First-principles data

herderite (CaBe(PO4)F) by r²SCAN → total (electronic + ionic) dielectric constant 7.0
6H-perovskite Ba3ZnSb2O9 by r²SCAN → total (electronic + ionic) dielectric constant 19.8 [lab value: static permittivity = 13 (ceramic, at 7.7 GHz)]
CuGaSnSe4 (I-4) by r²SCAN and r²SCAN+rVV10 → total (electronic + ionic) dielectric constant 11.7
Sc2HfVO6 (R3, No. 146) by r²SCAN+U and HSE06 → total (electronic + ionic) dielectric constant 15.2
AuSbSe (C2/c, No. 15) by r²SCAN and r²SCAN+rVV10 → total (electronic + ionic) dielectric constant 30.7
Sr4BiO(PO4)3 (P21/m, No. 11) by r²SCAN (remark: has imaginary modes) → total (electronic + ionic) dielectric constant 11.4
Mg3HgSe4 (P-43m, No. 215) by r²SCAN and r²SCAN+rVV10 → total (electronic + ionic) dielectric constant 9.2
CrZrTaO6 (P42nm, No. 102) by r²SCAN+U and HSE06 → total (electronic + ionic) dielectric constant 26.7
LuGaO3 (P63cm, No. 185) by r²SCAN → total (electronic + ionic) dielectric constant 12.1
La3ONSe2 (C2/m, No. 12) by r²SCAN → total (electronic + ionic) dielectric constant 19.6
tin niobate (SnNb2O6) (R3m, No. 160) by r²SCAN → total (electronic + ionic) dielectric constant 68.7
Cu3TaTe3S (R3m, No. 160) by r²SCAN and r²SCAN+rVV10 → total (electronic + ionic) dielectric constant 8.5
Cs2NaInF6 (Fm-3m, No. 225) by r²SCAN → total (electronic + ionic) dielectric constant 6.5
Ca5Al2Si2N8 (Pbcn, No. 60) by r²SCAN → total (electronic + ionic) dielectric constant 16.2
W2MoTe6 (P3m1) by r²SCAN and r²SCAN+rVV10 → total (electronic + ionic) dielectric constant 14.6
SrCr2SnO6 (R3, No. 146) by r²SCAN+U and HSE06 → total (electronic + ionic) dielectric constant 12.1